Computed values

formula & symmetry & system & theory & remark & result \\
\hline
Si–O bond cleavage by aqueous HF₂⁻ in the low-k organosilicate cluster model Si(CH₃)(OH)₂-OSiH₃ & - & 2 extra explicit H2O, [etchant] = 1 M, associative pathway & DLPNO-CCSD(T)/CBS//B3LYP-D4 plus ωB97M-V/SMD solvation & this method missed its lab check & Gibbs energy of the reactant complex relative to the separated reactants (25 °C) 14.6 kJ/mol; Gibbs energy of the first transition state relative to the separated reactants (Si-F forms, 25 °C) 59.3 kJ/mol; Gibbs energy of the intermediate relative to the separated reactants (adduct, 25 °C) 46.9 kJ/mol; Gibbs energy of the second transition state relative to the separated reactants (Si-O breaks and H transfer, 25 °C) 55.2 kJ/mol; Gibbs energy of the product complex relative to the separated reactants (25 °C) 10.4 kJ/mol \\
isolated slab with 8 metal-atom layers built from bulk P42/nmc Hf₀.₅Zr₀.₅O₂ in the (100) orientation & - & indexed with a = 3.6 Å, b = 3.6 Å, c = 5.2 Å, Hf and Zr on alternating planes, each surface with 3 NH in place of O per 37 Å² & HSE06 on r2SCAN+rVV10 geometries & not checked against measurements; the bare film is only metastable; it may have no barrier to the lower form; sensitive to the arrangement of H; only metastable & change in ionisation energy from the bare film (from the bulk band edge, mean of both faces) -1.83 eV \\
Ti₂CN & I4₁/amd & interstitial O diffusion, in its equilibrium configuration O kicks out a host N atom and occupies its site & DFT (r2SCAN) & not checked against measurements; the lowest interstitial has a host atom off its site, which may take a high barrier to reach; in the undisturbed crystal it would dissolve less, bind to vacancies much more strongly and perhaps move faster; reaching this path from the most stable site may cost more & migration barrier for diffusion in three dimensions (without zero-point energy) 1.79 eV; migration barrier for diffusion in three dimensions (with zero-point energy) 1.80 eV \\
GaAs (F-43m) with P on 6.25% of the As sites (1.4×10²¹ cm⁻³) & - & periodic array of neutral dopants, at the undoped r2SCAN lattice, no spin-orbit coupling & DFT (r2SCAN) & not checked against measurements & shift of the valence band edge on doping (aligned at the host's cores) -0.026 eV; spectral weight kept by the valence band edge 99 %; share of the valence band edge on P 3.9 %; shift of the conduction band edge on doping (aligned at the host's cores) -0.004 eV; spectral weight kept by the conduction band edge 100 %; share of the conduction band edge on P 3.3 % \\
gaseous GeCl3I & - & name: trichloroiodogermane & binary-encounter-Bethe (BEB) theory on Hartree-Fock orbitals with an ωB97M-V threshold & this method missed its lab check & peak total electron-impact ionization cross section 16.5 Å² \\
Si(100)-(2×1), with one NH2 and one H on each dimer, and every NH2 on the same side of the row & - & F atom (in C4F6; bonded to C; one of 6 alike) of reacted hexafluorobutadiene (turned into C4H4F6N2 (with H4N2 from the slab, on Si)), coverage 0.85 per nm² & HSE06 ΔSCF on r2SCAN+rVV10 geometries & its lab check passed, but had no case like this; other products may be lower & core-level F 1s binding energy (from the vacuum level of the adsorbate-free surface, calibrated to one measured line) 691.00 eV \\
Ba,W co-doped antipolar orthorhombic Pbca ZrO₂ with 6.25% Ba and 6.25% W on the cation sites & - & fully relaxed, single Zr₂₈Ba₂W₂O₆₄ SQS & HSE06 on r2SCAN+rVV10 geometries & not checked against measurements & calculated band gap (counting any defect levels) 3.52 eV \\
reaction Ir(MeCp)(cod)* → Ir(cyclo[CCH2CH2CHCHCH2CH2CH])(MeCp)* + H* on Ir(111) precovered with 7.4 O per nm² & - & 1.61 nm² cell, cod: 1,5-cyclooctadiene & harmonic transition-state theory on rev-vdW-DF2 & this method missed its lab check on clean surfaces' barriers; any barrier to entering the layer is left out; may be too fast, as any rise to the separated fragments isn't counted & log10 of the reaction probability per collision from the gas (300 °C, if the layer doesn't block it) -4.1 \\
surface step CCHCHCHC* → CHCHC* + CHC* on Al-terminated ZrAl₃(110) with the D0₂₃ structure & - & - & harmonic transition-state theory on rev-vdW-DF2 & this method missed its lab check on barriers & log10 of the forward rate constant in s⁻¹ (200 °C) 1.2; log10 of the forward rate constant in s⁻¹ (300 °C) 3.2; log10 of the forward rate constant in s⁻¹ (400 °C) 4.6; log10 of the backward rate constant in s⁻¹ (300 °C, per site at unit coverages) 5.3 \\
amorphous oxide with a metal composition of In:Ga:Zn = 1:1:4 & - & In atom (with a share of the trapped electrons; neighbours O at 2.07, 2.12, 2.30 and 2.40 Å; nearest metal In at 2.75 Å; 2.91 Å from the defect) at interstitial H (charge -1; as a hydroxyl; nearest metals Zn at 2.5 Å, In at 2.6 Å, Zn at 2.9 Å, In at 2.9 Å and Zn at 3.4 Å) & HSE06 ΔSCF on r2SCAN geometries & not checked against measurements; a learned potential made the glass; metals trap two of the electrons, and in HSE06 such forms are almost never as stable as charge +1; includes a lasting rearrangement of the glass; without the cell's charged background, about 0.2 eV higher per unit of positive charge & core-level In 3d binding-energy shift (relative to its element's mean in the defect-free film) -0.23 eV \\
w-Al₀.₆₇Sc₀.₃₃N(0001) capacitor (Pt(111) electrodes, shorted, V = 0) & - & 8 cation planes thick, ordered alloy with zigzag chains of the rarer cation, fcc Pt strained to fit the film, abrupt single-domain model, with Ti in place of the metal of the electrode's first plane at its top interface, at the top electrode & LDA on r2SCAN+rVV10 geometries & the same calculation in r2SCAN+rVV10 missed its lab check; an electrode reconstructed; includes any change in the interface's bonding & change in the electron barrier on polarization switching (pointing away from the electrode minus toward it) -0.16 eV \\
cubic zinc selenide & - & vacancy–In complex (Vac_Se–In_Zn), global-minimum configuration found for each charge state & DFT (r2SCAN) & not checked against measurements & transition level above valence band (+1/-1) 1.60 eV; pressure coefficient of the transition level's height above the valence band (+1/-1) -68 meV/GPa; pressure coefficient of the transition level's depth below the conduction band (+1/-1) 133 meV/GPa \\
hydroxylated anatase TiO2(001), with 4.7 terminal OH per nm² & - & F atom (bonded to B; one of 3 alike) of intact adsorbed BF3, coverage 0.78 per nm² & HSE06 ΔSCF on r2SCAN+rVV10 geometries & its lab check passed, but had no case like this; the real surface's full reconstruction is left out & core-level F 1s binding energy (from the vacuum level of the adsorbate-free surface, calibrated to one measured line) 691.07 eV \\
In-Ga-O in the amorphous phase (In:Ga at. ratio 2:1) & - & O atom (bonded to 3 In and 1 Ga; 2.78 Å from the defect) at an O vacancy with one H 4.4 Å away (charge +1; as H on metal; the missing O was bonded to 1 In and 2 Ga; the metals nearest to the vacant site are Ga at 2.1 Å, Ga at 2.5 Å, In at 2.7 Å, In at 3.1 Å and Ga at 3.2 Å) & DFT (r2SCAN) & not checked against measurements; a learned potential made the glass; without the cell's charged background, about 0.2 eV higher per unit of positive charge; with the core hole its sign may differ & initial-state O 1s binding-energy shift (relative to its element's mean in the defect-free film) 0.26 eV; initial-state O 1s binding-energy shift (relative to the same atom without the defect) 0.14 eV \\
Co_2/α-cristobalite SiO₂(101), Cl coverage 4.9 per nm² & - & before reaction with the surface & HSE06+D3(BJ)//r2SCAN+rVV10 & the same calculation in r2SCAN+rVV10 missed its lab check; rests on an intact structure that is metastable against reacting with the surface; the flat form may be barely stable, or a saddle & energy of the heaped or upright form less the flat-lying form 0.17 eV \\
In-Ga-O in the amorphous phase (In:Ga at. ratio 1:1) & - & Ga atom (bonded to 4 O; 3.61 Å from the defect) at an O vacancy (charge 0; the missing O was bonded to 3 In and 1 Ga; nearest metals Ga at 1.6 Å, In at 2.1 Å, In at 2.6 Å, In at 2.6 Å and Ga at 3.6 Å) & DFT (r2SCAN) & such values missed their lab check; a learned potential made the glass & quadrupole coupling C_Q of ⁷¹Ga 15.2 MHz; field-gradient asymmetry η 0.40 \\
Pd(111) + 3.8 Cl/nm² (adsorbed on the bare surface) & - & 0.79 nm^2 surface supercell & r2SCAN+rVV10 & its electronic state is in doubt; r2SCAN+rVV10's magnetism here may be an artefact & number of broken back bonds in the cell 0 \\
tantalum disilicide & P6₂22 & Cd atom occupying a Si lattice site (Cd_Si) & RPBE on r2SCAN geometries & not checked against measurements & solution energy (against bulk Cd and bulk Si) 2.14 eV \\
In-Zn-O in the amorphous phase (In:Zn at. ratio 1:5) & - & O atom (neighbours Zn at 1.97 Å (which has 4 O), Zn at 1.98 Å (4 O), Zn at 1.99 Å (4 O), In at 2.10 Å (5 O); 3.58 Å from the defect) at an O vacancy (charge +2; the missing O was bonded to 1 In and 2 Zn; nearest metals In at 2.1 Å, Zn at 2.3 Å, Zn at 2.4 Å, Zn at 3.1 Å and Zn at 3.1 Å) & DFT (r2SCAN) & not checked against measurements; a learned potential made the glass; without the cell's charged background, about 0.2 eV higher per unit of positive charge; with the core hole its sign may differ & initial-state O 1s binding-energy shift (relative to its element's mean in the defect-free film) 0.04 eV; initial-state O 1s binding-energy shift (relative to the same atom without the defect) 0.61 eV \\
MgO & Fm-3m & Ti on Mg's site next to a vacancy of Mg, charge -1, spin 1/2, about Cs symmetry, nucleus: O with 1 Ti at 2.10 Å and 5 Mg at 2.11 to 2.12 Å, 2.1 Å from the atom with the most spin, mean of 2 alike & r2SCAN on HSE06 geometries & in a test radical the isotropic part was over 25% off the all-electron value & isotropic ¹⁷O hyperfine coupling a -2.89 MHz; axial ¹⁷O hyperfine coupling b (A∥ = a + 2b) -3.91 MHz \\
cobalt & P6₃/mmc & isolated 2.38 nm thick (0001) slab, 12-layer slab & DFT (PBEsol) & - & relaxed interlayer spacing (layers 1 and 2 from the top) 1.925 Å; relaxed interlayer spacing (layers 2 and 3 from the top) 2.014 Å; relaxed interlayer spacing (layers 3 and 4 from the top) 1.969 Å \\
wurtzite aluminum nitride & P6₃mc & vacancy–B complex (Vac_N–B_Al), charge -1, C1 symmetry, atom: the defect's B, with 2 N and 2 Al as neighbours & DFT (r2SCAN) & - & on-site force constant (stiffest axis, with all other atoms held) 20.1 eV/Å²; on-site force constant (middle axis, with all other atoms held) 19.5 eV/Å²; on-site force constant (softest axis, with all other atoms held) 10.9 eV/Å² \\
3C-SiC & F-43m & Cl on C's site, charge +2, 1 unpaired electron, no free-carrier scattering, 1e20 defects/cm³ & PBEsol (partly with r2SCAN force constants) + T-matrix and Boltzmann transport & the same calculation in r2SCAN missed its lab check on dopants that give free carriers; leaves out scattering by the defect's spin or reorientation; from a small supercell, whose images affect the defect strongly & mean phonon-defect scattering rate from the mass change alone (2 THz) 0.055 ns⁻¹; mean phonon-defect scattering rate from the mass change alone (3 THz) 0.32 ns⁻¹; mean phonon-defect scattering rate from the mass change alone (4 THz) 1.2 ns⁻¹; mean phonon-defect scattering rate from the mass change alone (6 THz) 12 ns⁻¹; mean phonon-defect scattering rate from the mass change alone (8 THz) 45 ns⁻¹; mean phonon-defect scattering rate from the mass change alone (12 THz) 20 ns⁻¹ \\
dissociation of adsorbed H₂O into adsorbed OH and H on CH₂CHCH₂-precovered Ru(0001) (2.9 CH₂CHCH₂ per nm²) & - & cell cross-section 1.02 nm^2 & rev-vdW-DF2 & this method missed its lab check on clean surfaces' barriers; it binds differently on the clean surface & energy of the transition state less that on the clean surface, both relative to the gas -0.05 eV \\
H/Ge(111) at 1 ML coverage (one H atop each surface Ge) & - & band of the torsion of CH3 bonded to N (mixed with the skeletal bend at Hf bonded to Ge and three N; Hf-N stretch of N bonded to two C and Hf; 5 modes per cell) at the reacting site after the step Ge-H* + Hf(NMe2)4 → Ge-Hf(NMe2)3* + HNMe2, supercell cross-section 1.2 nm² & rev-vdW-DF2 & the product may have lower forms & harmonic wavenumber (intensity-weighted mean) 324 cm-1 \\
beryllium and tin co-doped AlN, hexagonal BN-like polymorph with planarity enforced, 25% and 25% of cation sites respectively & - & fully relaxed, single Al₂₄Be₁₂Sn₁₂N₄₈ SQS & DFT-LDA & not checked against measurements & energy relative to the wurtzite phase 287.0 meV per formula unit \\
reaction AlCpCl* → AlCl* + (Cp)* on Al-terminated NiAl(100) & - & - & r2SCAN+rVV10//rev-vdW-DF2 & the same calculation in rev-vdW-DF2 missed its lab check; an adsorbate's ring lies on the surface, and has nearly left its metal & activation barrier from the adsorbed reactant 1.26 eV \\
amorphous In-Zn oxide (In:Zn = 2:1) & - & O atom (neighbours Zn at 2.03 Å (which has 4 O), In at 2.14 Å (5 O), In at 2.25 Å (6 O), In at 2.29 Å (6 O); 2.67 Å from the defect) at an O vacancy (charge 0; the missing O was bonded to 3 In and 1 Zn; nearest metals In at 1.7 Å, In at 2.2 Å, Zn at 2.3 Å, In at 2.7 Å and Zn at 3.4 Å) & DFT (r2SCAN) & such values missed their lab check; a learned potential made the glass; it may ionize in a larger cell & quadrupole coupling C_Q of ¹⁷O 2.33 MHz; field-gradient asymmetry η 0.51 \\
amorphous HfO₂ with 6.7 OH groups/nm² & - & C atom (bonded to 3 H and B; one of 3 alike) of intact adsorbed BMe3, coverage = 0.84/nm2 & r2SCAN ΔSCF on r2SCAN+rVV10 geometries & not checked against measurements; one small patch, and a learned potential made the glass & core-level C 1s binding-energy shift (relative to C bonded to 3 H and B in gaseous BMe3) -2.43 eV; initial-state part of the C 1s shift (relative to C bonded to 3 H and B in gaseous BMe3) -1.22 eV; final-state (screening) part of the C 1s shift (relative to C bonded to 3 H and B in gaseous BMe3) -1.21 eV \\
amorphous Al2O3 on amorphous SiO2 & - & O atom (bonded to 2 Si at 1.62 Å with an angle of 125°; 2.6 Å from the defect's centre; 1.3 Å into the amorphous SiO2 from the interface) at interstitial H (charge -1; 3.8 Å into the amorphous SiO2 from the interface) in a stack & r2SCAN ΔSCF on HSE06 geometries & atoms' shifts narrowly missed their lab check; one small model of the interface; atoms move off their sites & core-level O 1s binding-energy shift (relative to the same atom without the defect) -1.04 eV \\
gas-phase reaction MoOCl4 + Si(CH3)(OSiH3)3 → Mo(OSi(OSiH3)3)(CH3)Cl4 & - & second reactant: a molecular model of a methyl; surface modeled: a low-k organosilicate & r2SCAN-D4//ωB97X-D3(BJ) & not checked against measurements; the new group bends back onto the metal, which a surface may not allow & reaction enthalpy at 298 K 19.5 kJ/mol \\
IrAl(110)/Pca2_1-ZrO₂(001)/IrAl(110) heterostructure under short-circuit boundary conditions & - & 8 cation planes thick, CsCl-type IrAl strained to fit the film, abrupt single-domain model, polarization counted from cubic fluorite, polarized from bottom to top, with one O moved from the film's outermost layer into the electrode at the top interface, one per 80 Å², neutral cell, planes counted from the interface that the polarization points away from & r2SCAN+rVV10 & not checked against measurements & mean cation Bader charge in cation plane 7 2.67 e; mean cation Bader charge in cation plane 8 2.39 e \\